DFT (r2SCAN) gives the dilute limit of Mn doping in intermetallic CeRhAl [Pnma] (remark: it replaces Al) a ΔH_sol at saturation of 0.02 eV, a solute relaxation volume of 1.1 Å³ per solute atom and a magnetic moment of the solute atom of 4.0 μB.
DFT (r2SCAN) predicts that a dilute O substitutional on B in V2IrB2 (vanadium iridium boride) [Pnnm] has a ΔH_sol at saturation of 3.46 eV and a solute relaxation volume of 5.1 Å³ per solute atom.
DFT (r2SCAN) gives a dilute Ag solute in Ni2Ge [Pnma] (remark: it replaces Ge) a ΔH_sol at saturation of 1.11 eV and a solute relaxation volume of 3.7 Å³ per solute atom.
DFT (r2SCAN) predicts that a dilute Fe solute in CaZnGe [P63/mmc] (remark: it replaces Zn) has a ΔH_sol at saturation of 0.81 eV, a solute relaxation volume of -0.3 Å³ per solute atom and a magnetic moment of the solute atom of 2.9 μB.